Computed values

Formula  Symmetry  Case  Functional  Result
orthorhombic BiIn2Ni6Sb  Pmm2, No. 25  -  DFT-PBEsol  formation energy -0.07 eV/atom
α-GeTe  R3m, No. 160  (11-20) slab, 6.3 Å thick  DFT-r2SCAN  surface energy 0.37 J/m2
tetragonal FeNi  P4/mmm, No. 123  (110) slab, 3.4 Å thick  DFT-PBEsol  density of states within about 0.2 eV of the Fermi level 1.364 states/eV per atom; spin polarisation near the Fermi level -68.01 %; largest spin moment on one atom 2.819 μB
theta-Al2Cu  I4/mcm  (101) surface, 3.8 Å film  DFT-PBE  mean distance to the nearest neighbour 2.488 Å; distance between the film's outermost nuclei 2.311 Å; shortest distance between two atoms 2.467 Å
monoclinic InN6Sc5  C2/m, No. 12  -  DFT-PBE  electron effective mass 0.31 m_e
tetragonal Al2CoCu  P4/mmm, No. 123  -  SevenNet-0 (machine-learned potential)  volume 12.6 Å³/atom
orthorhombic FeNiPt2  Pmmm, No. 47  (110) slab, 6.5 Å thick  optB88-vdW  magnetic moment 1.13 μB/atom
monoclinic Hf2NbO8Ti  C2/m, No. 12  -  AM05  magnetic moment 0.02 μB/atom